| formula | system | method | remark | minimum E_seg with respect to an equivalent bulk NiAl site (negative if bound) [eV] |
|---|---|---|---|---|
| interstitial hydrogen impurity at a Σ5 [001](210) symmetric tilt boundary in NiAl (CsCl structure) | 1.36 at/nm² of solute | r2SCAN | not checked against measurements | -0.69 |